Ag2Al2SeS3 (space group C2), (20-1) surface, ending in Ag over S, from the bulk band edges by HSE06 → electron affinity 3.53 eV